* TlGa4AlP6 in P3m1, #156: PET-OMat-S (machine-learned potential) softest optical mode frequency at q = 0 (negative if unstable) 33.67 cm^-1
* YGaH6 in R-3m, #166, biaxially strained by -1% in the (0001) plane: PET-OMAD-S (machine-learned potential) softest optical mode frequency at q = 0 (negative if unstable) 62.34 cm^-1